First-principles data

A (010)-oriented surface of Cd$_3$Se$_2$Te (Imm2) (13.2 Å thick film) was studied in r2SCAN+SOC (remark: doubtful: it includes the strain energy of another functional's geometry), where its surface energy equals 0.36 J/m².

Within PBEsol+SOC, the (11-20) surface of IrCo (P-6m2) (5.3 Å film) (remark: doubtful: it includes the strain energy of another functional's geometry) is found to have a surface energy of 3.07 J/m².

A (001)-oriented surface of pyrite-type PtO$_2$ (7.4 Å thick film) was studied in r2SCAN, where its surface energy equals 1.81 J/m².

The (11-20) surface of PbVAsO6 (P312) (7.5 Å film) was studied in LDA (remark: doubtful: it includes the strain energy of another functional's geometry), where its surface energy equals 0.80 J/m².